Crystal & System & Theory & Remark & Result \\
\hline
Sn-doped BP (F-43m, 6.7×10²⁰ cm⁻³, 1.56% of B sites substituted) & neutral dopants in a periodic supercell, undoped r2SCAN lattice parameters, without SOC & TASK on r²SCAN geometries & not checked against measurements & Fermi level relative to the conduction band minimum 0.172 eV \\
wz-CdSe (P6_3mc) with 2.78% Br substitution on the Se sublattice, 4.9×10²⁰ cm⁻³ & ordered neutral dopants, r2SCAN+rVV10 lattice parameters of the pristine host, spin-orbit coupling neglected & r2SCAN & not checked against measurements & rigid-band Fermi level above the CBM of the pristine host at the same electron density 1.096 eV; rigid-band DOS at EF of the host at the same n-type carrier concentration 1.1e+21 per eV per cm³ \\
Si-doped InSb (F-43m, 4.5×10²⁰ cm⁻³, 3.12% of In sites substituted) & ordered neutral dopants, r2SCAN+rVV10 lattice parameters of the pristine host, spin-orbit coupling neglected & LAK on r²SCAN geometries & not checked against measurements & rigid-band Fermi level above the CBM of the pristine host at the same electron density 0.861 eV; rigid-band DOS at EF of the host at the same n-type carrier concentration 2.7e+21 per eV per cm³ \\
Cl_O-doped Zn₂SnO₄ (P₄₁₂₂) at 1.56% O-site occupancy, 7.7×10²⁰ cm⁻³ & periodic array of neutral dopants, site beside 3 Zn and 1 Sn, at the undoped r2SCAN lattice, no spin-orbit coupling & r2SCAN & not checked against measurements & rigid-band Fermi level above the CBM of the pristine host at the same electron density 0.966 eV; rigid-band DOS at EF of the host at the same n-type carrier concentration 1.5e+21 per eV per cm³ \\
Si-doped AlP (F-43m, 3.8×10²⁰ cm⁻³, 1.56% of Al sites substituted) & neutral dopants in a periodic supercell, undoped r2SCAN lattice parameters, without SOC & LAK on r²SCAN geometries & not checked against measurements & Fermi level relative to the conduction band minimum 0.195 eV \\
2H-phase MoS₂ (P63/mmc) with 6.25% substitution of I for S (dopant density 2.3×10²¹ cm⁻³) & bulk layered host at its undoped r2SCAN+rVV10 lattice constants, regularly spaced neutral dopants, without spin-orbit effects & LAK on r²SCAN+rVV10 geometries & not checked against measurements & rigid-band Fermi level above the CBM of the pristine host at the same electron density 0.181 eV; rigid-band DOS at EF of the host at the same n-type carrier concentration 2e+22 per eV per cm³ \\
Zn2SnO4 (P4122) with Ga on 3.12% of the Zn sites (7.7×10²⁰ cm⁻³) & periodic array of neutral dopants, site beside 6 O, at the undoped r2SCAN lattice, site symmetry 2, no spin-orbit coupling & TASK on r²SCAN geometries & not checked against measurements; another form is close in energy, and other methods may prefer it & Fermi level relative to the conduction band minimum 0.890 eV \\
F-43m phase of GaP with Sn-for-Ga substitution at 6.25% of the Ga positions (doping level 1.5×10²¹ cm⁻³) & neutral dopants in a periodic supercell, undoped r2SCAN lattice parameters, without SOC & HSE06 on r²SCAN geometries & not checked against measurements & rigid-band Fermi level above the CBM of the pristine host at the same electron density 0.336 eV; rigid-band DOS at EF of the host at the same n-type carrier concentration 8.9e+21 per eV per cm³ \\
α-Ga2O3 (R-3c) with F on 1.04% of the O sites (6.5×10²⁰ cm⁻³) & periodic array of neutral dopants, at the undoped r2SCAN lattice, no spin-orbit coupling & LAK on r²SCAN geometries & not checked against measurements & Fermi level relative to the conduction band minimum 0.862 eV \\
Al-doped ZnSe (F-43m, 6.9×10²⁰ cm⁻³, 3.12% of Zn sites substituted) & neutral dopants in a periodic supercell, undoped r2SCAN lattice parameters, without SOC & HSE06 on r²SCAN geometries & not checked against measurements & rigid-band Fermi level above the CBM of the pristine host at the same electron density 1.194 eV; rigid-band DOS at EF of the host at the same n-type carrier concentration 1.7e+21 per eV per cm³ \\
InSb (F-43m) with Si on 1.56% of the In sites (2.3×10²⁰ cm⁻³) & periodic array of neutral dopants, at the undoped r2SCAN+rVV10 lattice, no spin-orbit coupling & LAK on r²SCAN geometries & not checked against measurements & rigid-band Fermi level above the CBM of the pristine host at the same electron density 0.763 eV; rigid-band DOS at EF of the host at the same n-type carrier concentration 1.9e+21 per eV per cm³ \\
MgZnO₂, Pmc2₁ phase, with 6.25% of Zn replaced by Ce (1.3 × 10^21 cm^-3) & ordered alloy, neutral dopants in a periodic supercell, undoped r2SCAN lattice parameters, without SOC & r2SCAN & not checked against measurements; dopant states pin the Fermi level, so the carrier count is an estimate & Fermi level relative to the conduction band minimum 0.947 eV \\
substitutionally Al-doped w-CdS (P6_3mc), Al on 6.25% of the Cd sites, 1.2×10²¹ cm⁻³ & ordered neutral dopants, r2SCAN+rVV10 lattice parameters of the pristine host, spin-orbit coupling neglected & HSE06 on r²SCAN geometries & not checked against measurements; the Fermi level is uncertain & Fermi level relative to the conduction band minimum 1.389 eV \\
germanium-doped Ga₂O₃ in the α (R-3c) phase (Ge on 3.12% of Ga sites, 1.3×10²¹ Ge atoms per cm³) & neutral dopants in a periodic supercell, undoped r2SCAN lattice parameters, without SOC & TASK on r²SCAN geometries & not checked against measurements & Fermi level relative to the conduction band minimum 1.190 eV \\
Zn2SnO4 (P4122) with Ce on 6.25% of the Zn sites (1.5×10²¹ cm⁻³) & periodic array of neutral dopants, site beside 4 O, at the undoped r2SCAN lattice, site symmetry 2, no spin-orbit coupling & HSE06 on r²SCAN geometries & not checked against measurements & Fermi level relative to the conduction band minimum 1.375 eV \\
3C-SiC (space group F-43m) with 1.56% of the Si atoms replaced by S (7.6×10²⁰ cm⁻³) & ordered neutral dopants, r2SCAN lattice parameters of the pristine host, site symmetry -43m, spin-orbit coupling neglected & r2SCAN & not checked against measurements; another form is close in energy, and other methods may prefer it & Fermi level relative to the conduction band minimum 0.576 eV \\